Computed values

* monoclinic ZrO2 (space group P21/c): DFT (PBEsol) effective isotropic shear modulus μ 90.9 GPa, aggregate Young's modulus 234 GPa, Poisson coefficient ν in the isotropic approximation 0.287, c11 305 GPa, c12 169 GPa, c13 88.9 GPa; vs measured: shear modulus 97 GPa (monoclinic, polycrystal, extrapolated to zero porosity), Young's modulus 240 GPa (monoclinic, ceramic), Poisson's ratio 0.3 (monoclinic, ceramic)
* Mg10Si3O14(OH)4 (space group Pnn2): DFT-LDA effective isotropic shear modulus μ 99.7 GPa, aggregate Young's modulus 247 GPa, Poisson coefficient ν in the isotropic approximation 0.239, c11 290 GPa, c12 77.5 GPa, c13 99.6 GPa; vs measured: Mg10Si3O14(OH)4 (superhydrous B, Pnnm): shear modulus 96.99 GPa (Hill average of single-crystal elastic constants), Poisson's ratio 0.24 (Hill average of single-crystal elastic constants)